HSE run on near-interface O vacancy in HfO2/GaN(0001), a-HfO2/GaN(0001) Ga-face, interface 1, 3.0 Å into the a-HfO2, site bonded to 3 Hf (remark: one site in one model) finished: net spin moment (charge state 0) = 0.00 μB, shortest distance across the vacancy, Hf-Hf (charge state 0) = 2.99 Å
HSE run on interstitial O near the interface of Si2N2O on Si(001), 0.3 Å into the Si from interface 2, bonded to 2 Si at charge 0, bonded to 2 Si at charge -2 (remark: one site in one model; the defect moves or rebonds away from this site) finished: net spin moment (charge state -2) = 0.00 μB, length of the O atom's shortest bond, to Si (charge state -2) = 1.619 Å, intrinsic atomic orbital (IAO) charge of the O atom (charge state -2) = -0.90 e
HSE run on an O vacancy with added N near the interface of SiO2 on Si(001) (model 3), 1.8 Å into the amorphous SiO2 from interface 1 (remark: one site in one model; its depth differs with its charge) finished: net spin moment (charge state +1) = 0.00 μB, length of the N atom's shortest bond, to Si (charge state +1) = 1.703 Å, intrinsic atomic orbital (IAO) charge of the N atom (charge state +1) = -1.08 e
HSE run on C interstitial near the interface of SiO2 on the (0001) and (000-1) faces of 4H-SiC, model 3, SiO2/4H-SiC interface 1 (Si face, (0001)), 1.9 Å into the 4H-SiC, bonded to 1 C and 2 Si for q = +2, to 4 Si for q = -2 (remark: one site in one model; its depth differs with its charge) finished: net spin moment (charge state +2) = 0.00 μB, length of the C atom's shortest bond, to C (charge state +2) = 1.253 Å, intrinsic atomic orbital (IAO) charge of the C atom (charge state +2) = -0.27 e
HSE run on substitutional Ti at the Mo site in a freestanding 2H-MoS2 monolayer under a compressive biaxial strain of 2% (remark: the spin is unsure; such sites, shapes and spins missed their lab check) finished: net spin moment (charge +1) = 3 μB, net spin moment (charge 0) = 2 μB
HSE run on vacant Al site close to the coherent, pseudomorphic Al0.25Ga0.75N/GaN(0001) interface, interface 2: N-polar GaN(000-1) in contact with Al0.25Ga0.75N, site 3.5 Å into Al0.25Ga0.75N with 4 N neighbours (remark: one site in one model; the defect moves or rebonds away from this site) finished: net spin moment (charge state +3) = 0.00 μB, shortest distance across the vacancy, N-N (charge state +3) = 1.26 Å
HSE run on hydrogen interstitial close to the amorphous Y2O3/amorphous SiO2 interface, distance to interface 1 = 2.0 Å, in a-SiO2, CN(O) = 1 at q = +1, CN(Si) = 1 at q = -1 (remark: one site in one model; the H stays a proton, with its electrons on the stack's own atoms) finished: net spin moment (charge state 0) = 1 μB, length of the H atom's shortest bond, to O (charge state 0) = 0.964 Å, intrinsic atomic orbital (IAO) charge of the H atom (charge state 0) = 0.41 e, largest Hirshfeld spin of one atom, on Y (charge state 0) = 0.25 μB
HSE run on Ga vacancy near the interface of coherently strained Al0.5Ga0.5N on GaN(0001), 1.6 Å deep on the Al0.5Ga0.5N side of interface 1 with Ga-polar (0001) GaN, 4 N neighbours (remark: one site in one model; a broken-symmetry spin state) finished: net spin moment (charge state +1) = 0.00 μB, shortest distance across the vacancy, N-N (charge state +1) = 3.54 Å, largest Hirshfeld spin of one atom, on N (charge state +1) = -0.75 μB
HSE run on V_As near the HfO2/GaAs(001) interface (Ga-terminated GaAs), 7.6 Å deep in GaAs, measured from interface 1 (upper cation-terminated (001) face of GaAs against HfO2), 4 Ga neighbours (remark: one site in one model; the defect moves or rebonds away from this site) finished: net spin moment (charge state -3) = 0.00 μB, shortest distance across the vacancy, Ga-Ga (charge state -3) = 2.40 Å
HSE run on O_i near the SiO2/GaN interface, both polar faces of GaN, 5.1 Å into the GaN from interface 2, the N face, (000-1), of GaN against SiO2, bonded to 4 Ga at charge +2, bonded to 3 Ga at charge -2 (remark: one site in one model; the defect moves or rebonds away from this site) finished: net spin moment (charge state +1) = 1 μB, length of the O atom's shortest bond, to Ga (charge state +1) = 1.991 Å, intrinsic atomic orbital (IAO) charge of the O atom (charge state +1) = -0.70 e, largest Hirshfeld spin of one atom, on N (charge state +1) = 0.38 μB
HSE run on interstitial O in the near-interface region of the Al2O3/Al0.25Ga0.75N(0001) system, 4.8 Å into the Al0.25Ga0.75N from interface 1, the Ga face, (0001), of Al0.25Ga0.75N against Al2O3, bonded to 2 Al + 2 Ga at charge +2, bonded to 3 Al at charge -2 (remark: one site in one model; the defect moves or rebonds away from this site) finished: net spin moment (charge state -1) = 1 μB, length of the O atom's shortest bond, to Al (charge state -1) = 1.731 Å, intrinsic atomic orbital (IAO) charge of the O atom (charge state -1) = -0.81 e, largest Hirshfeld spin of one atom, on N (charge state -1) = 0.52 μB
HSE06+D3(BJ) run on a Se vacancy with added F near the interface of amorphous Al2O3 on monolayer WSe2, 1.6 Å into the monolayer WSe2 from interface 1 (remark: one site in one model) finished: net spin moment (charge state -1) = 0.00 μB, length of the F atom's shortest bond, to Al (charge state -1) = 1.666 Å, intrinsic atomic orbital (IAO) charge of the F atom (charge state -1) = -0.60 e
HSE run on missing As atom near the Al2O3/GaAs(001) interface, As-terminated on the GaAs side, 3.6 Å into the GaAs from interface 1, the upper As-terminated (001) face of GaAs against Al2O3, at a site bonded to 4 Ga (remark: one site in one model; the defect moves or rebonds away from this site) finished: net spin moment (charge state +1) = 0.00 μB, shortest distance across the vacancy, Ga-Ga (charge state +1) = 2.74 Å
HSE run on interface-adjacent O vacancy for o-HfO2(100) on a-Al2O3, site in the amorphous Al2O3 film, 1.0 Å off interface 2, bonds to 2 aluminum and 1 hafnium (remark: one site in one model) finished: net spin moment (charge state +2) = 0.00 μB, shortest distance across the vacancy, Al-Al (charge state +2) = 3.36 Å
HSE run on interstitial O near the interface of SiO2 on Si3N4, 1.5 Å into the amorphous Si3N4 from interface 2, bonded to 3 Si at charge +2, bonded to 2 Si at charge -2 (remark: one site in one model; the defect moves or rebonds away from this site; its depth differs with its charge) finished: net spin moment (charge state -1) = 1 μB, length of the O atom's shortest bond, to Si (charge state -1) = 1.617 Å, intrinsic atomic orbital (IAO) charge of the O atom (charge state -1) = -0.90 e, largest Hirshfeld spin of one atom, on O (charge state -1) = 0.45 μB
HSE run on interstitial H near the interface of Al2O3 on In-terminated InP(001), 1.5 Å into the InP from interface 2, the lower cation-terminated (001) face of InP against Al2O3, bonded to 1 P at charge +1, bonded to 2 In at charge -1 (remark: one site in one model) finished: net spin moment (charge state 0) = 1 μB, length of the H atom's shortest bond, to P (charge state 0) = 1.415 Å, intrinsic atomic orbital (IAO) charge of the H atom (charge state 0) = 0.01 e, largest Hirshfeld spin of one atom, on In (charge state 0) = 0.31 μB
HSE run on oxygen-vacancy–hydrogen complex near the interface of m-HfO2(001) grown on a-SiO2, z = 0.8 Å into m-HfO2, with z = 0 at interface 2 (remark: one site in one model) finished: net spin moment (charge state +1) = 0.00 μB, length of the H atom's shortest bond, to Hf (charge state +1) = 1.969 Å, intrinsic atomic orbital (IAO) charge of the H atom (charge state +1) = -0.35 e
HSE run on C_O with added H near the a-HfO2/a-InGa3Zn2O8 interface, in the amorphous InGa3Zn2O8, 6.8 Å away from interface 2 (remark: one site in one model) finished: net spin moment (charge state -1) = 0.00 μB
HSE run on Sn on Si's site near the interface of pseudomorphic Si0.75Ge0.25 on Si(001), d = 2.1 Å from interface 1 into Si0.75Ge0.25, NN: 4 Si (remark: one site in one model) finished: net spin moment (charge state 0) = 0.00 μB, length of the Sn atom's shortest bond, to Si (charge state 0) = 2.530 Å, intrinsic atomic orbital (IAO) charge of the Sn atom (charge state 0) = 0.14 e
HSE run on bromine ad-atom on a single freestanding sheet of 2H-phase MoSe2 (remark: such sites, shapes and spins missed their lab check) finished: net spin moment (charge +1) = 0.0 μB, distance from the Br atom to its nearest neighbour, Se (charge +1) = 2.32 Å, height of the Br atom above the sheet's outer atomic plane (charge +1) = 2.16 Å, Bader charge of the Br atom (charge +1) = -0.12 e, net spin moment (charge 0) = 1 μB, distance from the Br atom to its nearest neighbour, Se (charge 0) = 2.72 Å
HSE run on C on Si's site near the interface of Al2O3 on 4H-SiC(0001), 1.0 Å into the 4H-SiC from interface 1, the Si face, (0001), of 4H-SiC against Al2O3, at a site bonded to 3 C + 1 O (remark: one site in one model) finished: net spin moment (charge state +2) = 0.00 μB, length of the C atom's shortest bond, to O (charge state +2) = 1.333 Å, intrinsic atomic orbital (IAO) charge of the C atom (charge state +2) = 0.43 e
HSE run on an O vacancy near the interface of amorphous Al2O3 on ZnO(11-20), 1.7 Å into the amorphous Al2O3 from interface 1, at a site bonded to 3 Al (remark: one site in one model) finished: net spin moment (charge state 0) = 0.00 μB, shortest distance across the vacancy, Al-Al (charge state 0) = 2.88 Å
HSE run on V_N carrying 2 extra H atoms near the Al2O3/GaN(0001) heterointerface, 0.9 Å inside GaN from interface 2, Al2O3/GaN on the (000-1) N face (remark: one site in one model) finished: net spin moment (charge state +2) = 1 μB, largest Hirshfeld spin of one atom, on Ga (charge state +2) = 0.25 μB
HSE run on Zn_In with added H near the a-HfO2/a-In2O3 interface, in the amorphous In2O3, 3.1 Å away from interface 1 (remark: one site in one model; its depth differs with its charge) finished: net spin moment (charge state 0) = 0.00 μB